Simulation summary

Ca_Hf-Ti_Hf in monoclinic HfO2 (charge -1, spin 1/2, about C1 symmetry, nucleus: Hf with 7 O at 2.02 to 2.28 Å, 2.15 Å from the atom with the most spin) was studied in hybrid DFT (HSE06) (remark: this charge is never the stable one; the isotropic part lacks core polarization), where its isotropic ¹⁷⁷Hf hyperfine coupling a equals -9.37 MHz and its axial ¹⁷⁷Hf hyperfine coupling b (A∥ = a + 2b) equals 0.99 MHz.